underdense amorphous InGaZnO4 of density 5.53 g/cm³, O atom (neighbours Ga at 1.91 Å (which has 5 O), In at 2.22 Å (5 O), In at 2.24 Å (5 O), In at 2.26 Å (5 O); 2.45 Å from the defect) at an O vacancy holding one H (charge +1; as H on metal; the missing O was bonded to 3 In and 1 Ga; nearest metals Ga at 1.9 Å, In at 2.5 Å, In at 2.5 Å, In at 2.6 Å and Ga at 3.3 Å) by HSE06 ΔSCF on r²SCAN geometries (remark: not checked against measurements; a learned potential made the glass; without the cell's charged background, about 0.2 eV higher per unit of positive charge) => core-electron binding energy shift ΔCEBE of O 1s from the O mean in the defect-free film 0.42 eV